DFT results

compound & space group & case & method & remark & result \\
\hline
(010) CdCa$_{2}$Sb$_{2}$ surface & Pnma & d$_{slab}$ = 9.2 Å & WC & - & electron affinity χ 3.1 eV \\
ZnVO3 & Pnma & (100) surface, 10.2 Å film & MACE-MPA-0 (machine-learned potential) & - & surface energy per unit area 0.7 J/m2 \\
(001) NiCo$_{5}$Mn$_{6}$ surface & Immm & d$_{slab}$ = 6.0 Å & GGA-PBEsol & doubtful & DOS spin polarization near E$_{F}$ 17.59 % \\
γ-MoC & P-6m2 & - & r²SCAN & - & incompressibility 364 GPa \\
(110) CoMnO$_{4}$ surface & Imma & d$_{slab}$ = 6.0 Å & GGA-PBEsol & doubtful & calculated bandgap 0.0 eV \\
Sc2Pd & Fd-3m & Hf substituting for Sc (14-fold site), 1 in 16 & HSE & - & calculated HOMO-LUMO gap 0.000 eV \\
Nb2Mo2S3Se5 & P3m1 & As substituting for Se (site 2 of 5), 1 in 15 & HSE & - & DOS near E$_{F}$ (about ±0.4 eV) 0.476 states/eV per atom \\
rhombohedral CoAlF6 & R-3, rhombohedral & - & DFT-LDA & - & magnetization M 0.5 μ_B/atom \\